First-principles data

fluorinated wurtzite ZnO(10-10) slab, 11.9 F per nm², S atom (bonded to H and C, and to Zn of the surface) of intact adsorbed EtSH, surface concentration Γ = 0.75 nm⁻² by HSE06 ΔSCF on r²SCAN+rVV10 geometries (remark: its lab check passed, but had no case like this; the surface is metastable, as it has a lower form; a bond of the surface opens) → S 2p3/2 binding energy (referenced to the vacuum level of the adsorbate-free surface, calibrated to one measured line) 171.00 eV
bare W(110), S atom (bonded to 3 O and C) of intact adsorbed MeSO3H, coverage 0.88 per nm² by PBEsol ΔSCF on r²SCAN+rVV10 geometries (remark: its lab check passed, but had no case like this; at best metastable, as a reacted form is lower) → S 2p3/2 BE (vs. EF, one-point calibration to experiment) 168.44 eV